compound & case & functional & remark & Arrhenius Ea of the reaction from the adsorbed state at 250 °C [eV] & log10(A / s⁻¹) for the reaction from the adsorbed state at 250 °C & log10 of the surface reaction rate constant relative to the adsorbed state, k in s⁻¹, T = 250 °C & log10 of the backward rate constant (s⁻¹) at 250 °C & log10 of the reaction probability per impingement at T = 250 °C \\
\hline
H-terminated Si₀.₅Ge₀.₅(100)-(2×1) (one H per dimer atom) & reaction Si-H* + aniline → Si-NHPh* + H2, 1.22 nm² surface unit cell, gas-phase pressure of 10 Pa & transition-state theory on r2SCAN+rVV10 & this method missed its lab check on sticking probabilities; one random arrangement of the alloy & 1.48 & 11.6 & -2.7 & -5.8 & -16.1 \\